First-principles data

1. clean RuAl(110) slab, C atom (in C14H17Ru; bonded to 3 H and C; one of 2 alike) of reacted Ru(EtCp)2 (split into C14H17Ru (on Al and Ru) and H (on Ru)), θ = 1.00 nm⁻²: RPBE ΔSCF on r2SCAN+rVV10 geometries (remark: its lab check passed, but had no case like this; other products may be lower; the hole is probably overscreened in this small cell) C 1s core-electron binding energy (CEBE) from E$_{F}$ on a scale anchored to one measured line 285.17 eV
2. H$_{2}$O$_{2}$-induced oxidation in water of the Ge–Si linkage in a Ge(SiH$_{3}$)(OH)$_{2}$–SiH$_{3}$ cluster representing SiGe, 3 additional explicit water molecules, 1 M etchant, stepwise oxidation: DLPNO-CCSD(T)/CBS//B3LYP-D4 plus ωB97M-V/SMD solvation (remark: this method missed its lab check; the change with temperature is unreliable; ωB97M-V's barriers for Ge and SiGe are far above those from measured etch rates) log10 k (Eyring, per bond, k in s⁻¹, 80 °C, 1 M etchant) -3.4
3. 2×1-reconstructed (100) face of silicon with each row consisting of identically oriented OH–Si–Si–H dimers, band of the Hf-Cl stretch of Cl bonded to Hf (2 modes per cell) at the reacting site after the step O-H* + HfCl4 → O-HfCl3* + HCl, cell area 1.2 nm²: DFT-PBEsol (remark: the product may have lower forms) ⟨d⟩ of the stretching bonds 2.345 Å
4. single gas-phase pair of neutral Na atoms, lowest-energy electronic solution found, vs. two non-interacting atoms: scalar-relativistic Hartree-Fock (remark: not checked against measurements) two-body interaction energy at 2.4 Å separation 0.514 eV, two-body interaction energy at 2.6 Å separation 0.256 eV
5. amorphous InGaZnO$_{4}$ with a low mass density of 5.53 g cm⁻³, O atom (neighbours Ga at 1.87 Å (which has 4 O), Ga at 1.91 Å (3 O), In at 2.12 Å (5 O); 3.0 Å from the defect) at an O vacancy (charge 0; the missing O was bonded to 1 In, 1 Ga and 1 Zn; nearest metals Ga at 1.5 Å, Zn at 1.7 Å, In at 2.1 Å, Ga at 2.8 Å and Ga at 3.3 Å): HSE06 ΔSCF on r2SCAN geometries (remark: not checked against measurements; a learned potential made the glass) ΔBE(O 1s) relative to the O mean in the defect-free film 0.57 eV
6. amorphous SiO2 with 4.1 OH per nm², reaction O-H* + GaCl3 → O-GaCl2* + HCl, 1.45 nm² cell, gas at 10 Pa: transition-state theory on optB88-vdW//r2SCAN+rVV10 (remark: r2SCAN+rVV10 missed its lab check on sticking probabilities; one patch of a glass that a learned potential made; the reference surface relaxed to a lower form; the slab has a lower form) lg(k$_{rev}$/s⁻¹), T = 250 °C 12.2, log10 of the reaction probability per impingement at T = 250 °C -0.6
7. AlHI$_{2}$ on the Al/Rh-terminated (110) surface of RhAl: RPBE//rev-vdW-DF2 (remark: the same calculation in rev-vdW-DF2 missed its lab check; a bond is so stretched that an adsorbate may be little more than its pieces; some starts fell apart, so it may be short-lived) adsorption energy ΔE$_{ads}$ (exothermic negative) -1.83 eV, ΔE$_{f}$ (vs. Al(s), HI(g), H$_{2}$(g)) -3.28 eV
8. the reaction cyclo[CCHCHCHCH]* → CHCHCHCHC* on Al/Ir-terminated IrAl(110): optB88-vdW//rev-vdW-DF2 (remark: the same calculation in rev-vdW-DF2 missed its lab check) activation energy from the adsorbed reactant 0.88 eV
9. bixbyite In2O3 (Ia-3), Li on In's site, charge -1, spin 1/2, on the In site with 6 O at a mean 2.19 Å, about C1 symmetry, nucleus: In with 6 O at 2.13 to 2.26 Å, 2.26 Å from the atom with the most spin: hybrid DFT (HSE06) (remark: this charge is never the stable one; the isotropic part lacks core polarization) principal ¹¹⁵In hyperfine coupling constant of smallest magnitude -63.9 MHz, intermediate-magnitude principal value of the ¹¹⁵In hyperfine tensor -66.4 MHz, ¹¹⁵In hyperfine A-tensor eigenvalue with the largest absolute value -72.4 MHz
10. BaPdAs (#187), cell and coordinates from the r²SCAN meta-GGA: r2SCAN with spin–orbit coupling (remark: without dispersion, so weakly bound layers or chains may lie too far apart) average Fermi velocity 6.84 ×10⁵ m/s
11. clean GaN(0001)-2×2 with Ga adatoms, band of the symmetric stretch of H bonded to two Ga (mixed with the antisymmetric stretch of H bonded to two Ga; one mode per cell) at the reacting site after the step H2(g) → H* + H* (at an adatom and the nearest rest atom (bare Ga and bare Ga)), cell area 1.0 nm²: DFT-PBEsol (remark: not checked against measurements; the product may have lower forms) integrated IR absorption intensity per cell, polarised along the surface normal 0.9 km/mol
12. surface reaction CO$_{2}$_ads → CO_ads + O_ads on CoSi$_{2}$(110), Co/Si termination: harmonic transition-state theory on rev-vdW-DF2 (remark: this method missed its lab check on barriers) log₁₀ of the forward rate constant k$_{f}$ (s⁻¹) at 200 °C 9.9, log₁₀ of the forward rate constant k$_{f}$ (s⁻¹) at 300 °C 10.7, log₁₀ of the forward rate constant k$_{f}$ (s⁻¹) at 400 °C 11.2, log10 k$_{b}$ (s⁻¹ per site, unit coverages) at 300 °C -4.5, common logarithm of the reaction probability per molecule striking the surface from the gas at 300 °C -0.4